Compound  Symmetry  Case  Theory  Remark  Result
Co3Pd4Ni  P-6m2, No. 187  Ag at the Pd position (site 2 of 2), 25% Ag-doped  PBEsol+DMFT  -  largest paramagnetic-state d-shell local moment at long times 1.729 Bohr magnetons; largest instantaneous d-shell moment m_inst 1.930 Bohr magnetons
ordered In0.5Al0.5Se  P-1, No. 2  (110) slab, t_film = 14.1 Å  HSE  doubtful: it includes the strain energy of another functional's geometry  specific surface energy 0.3 J/m2